Computed values

| compound | symmetry | functional | average plasma frequency ω$_p$ [eV] |
|---|---|---|---|
| TaVCo2Si2 | Pmc21 | r2SCAN, from the Fermi surface | 1.23 |
| Lu2PSe | P63/mmc | r2SCAN+rVV10, from the Fermi surface | 4.09 |
| STe$_2$Y | Cmcm, No. 63 | r2SCAN+rVV10, from the Fermi surface | 6.77 |
| YGa | Cmcm | r2SCAN, from the Fermi surface | 3.26 |
| La$_2$NiTe$_6$ | Amm2, No. 38 | r2SCAN, from the Fermi surface | 4.09 |
| Cs$_2$Ni$_6$P$_6$Th | I4/mmm, No. 139 | r2SCAN, from the Fermi surface | 4.03 |
| Dy$_5$SSe$_6$ | C2/m, No. 12 | r2SCAN+rVV10, from the Fermi surface | 2.09 |
| Cu$_5$Te$_4$ | Amm2, No. 38 | r2SCAN, from the Fermi surface | 3.99 |
| Nb4PTe4 | Pbam | r2SCAN+rVV10, from the Fermi surface | 1.48 |
| CsO$_6$Sb$_2$ | Fd-3m, No. 227 | r2SCAN+rVV10, from the Fermi surface | 0.71 |
| CFSc$_2$ | P4/mmm, No. 123 | r2SCAN, from the Fermi surface | 4.35 |
| Rh2Pt | Immm | r2SCAN, from the Fermi surface | 8.54 |